Calculated properties

We ran TASK on a Si dangling bond (backed by three O) near the interface of SiO2 on Si(001) (model 4) (3.3 Å into the amorphous SiO2 from interface 1) (remark: one site in one model; shallow levels aren't counted; its depth differs with its charge) and found that its ground-state charge state in the p-type limit (EF at the Si VBM) is 1 e and its charge state of lowest formation energy at the Si conduction band minimum is 0.00 e.